First-principles data

1. ordered Sn0.5Ge0.5S0.5Se0.5 (R3m, No. 160), (11-20) facet, 4.0 Å thick: HSE06@PBE ionization potential 5.22 eV
2. SnBiSbTe4 (R3m, No. 160), isolated sheet, number of layers: 2: rev-vdW-DF2 (remark: doubtful) ionization potential 4.96 eV
3. sodium hexachloroniobate (P21/c, No. 14), isolated sheet, layer count 1: PBE+D3(BJ) ionization potential 7.66 eV
4. α-quartz silica, (0001) facet, 9.1 Å thick: HSE06@PBE ionization potential 9.73 eV [expt.: SiO2 (amorphous): ionisation energy 9.4 eV]
5. monoclinic hafnia, (010) facet, 5.2 Å thick: PBEsol ionization potential 3.87 eV
6. ordered Mg0.2Zn0.8S (Imm2, No. 44), (100) facet, 7.6 Å thick: r2SCAN ionization potential 6.40 eV
7. ordered Mg0.25Zn0.75O (P3m1, No. 156), (11-20) facet, 8.0 Å thick: LDA ionization potential 6.08 eV
8. β-silicon nitride (P63/m, No. 176), (0001) facet, 5.8 Å thick: PBE ionization potential 6.17 eV
9. ZnInAlO4 (R3m, No. 160), (11-20) facet, 6.6 Å thick: PBEsol ionization potential 6.21 eV
10. 2H-MoTe2 (P63/mmc), sheet, 2 layers: optB88-vdW ionization potential 5.05 eV [expt.: MoTe2 (P63/mmc): ionisation energy 4.9 eV ((0001) face, photoemission)]
11. BaLa2HfO6, (001)-oriented slab, thickness t ≈ 9 Å (ordered-cell indices), Y substitution at the outermost La sites: r²SCAN+rVV10 ionization potential 5.00 eV
12. KNaI2 (R-3m), (11-20) surface, 4.7 Å film: LDA ionization potential 5.48 eV
13. germanium phosphide, isolated sheet: revPBE ionization potential 5.57 eV
14. monoclinic germanium arsenide, isolated sheet, layer count 1: HSE06@PBE ionization potential 5.51 eV
15. SiCO4 (Cc, No. 9), (010) facet, 11.7 Å thick: PBE+D3 ionization potential 8.45 eV
16. AgP2BiSe6 (R-3), sheet, 4 layers: PBE+D3(BJ) ionization potential 5.41 eV